DFT results

With DFT-r2SCAN, we obtain for ScMg3Rh4 (space group No. 166) a width of the hyperbolic frequency range of 0.00 eV and an absorptive part ε_2 of the interband dielectric function averaged from 800 to 2500 nm of 24. Calculations on Pd3CrS4 (space group No. 215) with DFT-r2SCAN yield a ΔH_f of -0.40 eV per atom. With DFT-r2SCAN, we obtain for Ca2Pd2Cu4P5 (space group No. 139) a ΔH_f of -0.64 eV per atom. With DFT-r2SCAN, we obtain for Ti4Ru5Ga (space group No. 123) an average Ti Bader charge of 1.46 e, an average Ru Bader charge of -1.25 e and an average Ga Bader charge of 0.41 e. Calculations on Ba2GeSe (space group No. 63) with r2SCAN+rVV10 yield an ε_2^inter(3 eV) of 7.3 and an ε_2^inter(5 eV) of 4.8. Calculations on Sc3BBi (space group No. 221) with DFT-r2SCAN yield a volume of 20.4 A^3/atom. Calculations on CaZrZn2 (space group No. 123) with DFT-r2SCAN yield a reflectance at a wavelength of 450 nm of 51 %, a reflectance at a wavelength of 550 nm of 54 %, a reflectance at a wavelength of 633 nm of 53 % and a reflectance at a wavelength of 650 nm of 52 %. Calculations on PuTiF6 (space group No. 2) with r2SCAN+U shifted to the HSE06 gap yield a refractive index for 589 nm light polarised at an angle of 59° to the a-axis of 1.55, a refractive index for 589 nm light polarised at an angle of 31° to the a-axis of 1.58 and an index of refraction at 589 nm for light polarized 19° from the c-axis of 1.61. Calculations on La6Ge2SbSe3 (space group No. 12) with r2SCAN+rVV10 yield a principal component of the electric field gradient at the germanium site of 0.97 ×10²¹ V/m², a η of the EFG at Ge of 0.43, an absolute value of the nuclear quadrupole coupling constant of germanium of 4.61 MHz, a max. NQR freq. (Ge) of 0.757 MHz, a principal component of the electric field gradient at the antimony site of 2.37 ×10²¹ V/m² and a η of the EFG at Sb of 0.62. With DFT-r2SCAN, we obtain for MgFe2B6 (space group No. 71) a C11 of 407 GPa, a C12 of 97.9 GPa, a C13 of 93.0 GPa, a C22 of 257 GPa, a C23 of 215 GPa and a C33 of 448 GPa. With r2SCAN+rVV10, we obtain for FrCuSb2S4 (space group No. 15) a Cu–S nearest-neighbor distance of 2.25 Å, a Sb–S nearest-neighbor distance of 2.45 Å and a Fr–S nearest-neighbor distance of 3.54 Å. With r2SCAN+rVV10, we obtain for K3AcPu2S6 (space group No. 12) a volume of 28.1 A^3/atom. With r2SCAN shifted to the HSE06 gap, we obtain for Li3GdP2 (space group No. 164) a static refractive index n(0) of 3.17, an ε_∞ of 10.1, a real part of the complex refractive index at 589 nm of 3.95, a birefringence in the long-wavelength limit of 0.018, a birefringence value (Δn) at λ = 589 nm of 0.349 and an optical absorption edge at 1 μm⁻¹ (direct transitions only) of 1.62 eV. With DFT-r2SCAN, we obtain for MgPt2Zn3 (space group P6/mmm) a volume-normalised absorption cross-section of a small spherical particle in water over 400–700 nm of 27 μm²/μm³ and a volume-normalised absorption cross-section of a small spherical particle in water over 700–1350 nm of 4.4 μm²/μm³. Calculations on Ti2NbAl3 (space group Cmmm) with DFT-r2SCAN yield a C11 of 179 GPa, a C12 of 121 GPa, a C13 of 98.1 GPa, a C22 of 185 GPa, a C23 of 96.2 GPa and a C33 of 196 GPa. Calculations on RbLiSrI4 (space group No. 11) with r2SCAN+rVV10 yield a volume of 39.8 A^3/atom.